Simulation summary

DFT-PBEsol run on trigonal CoNi3Cu2(0001) (P-3m1, trigonal), 12.2 Å thick finished: surface energy = 2.43 J m⁻²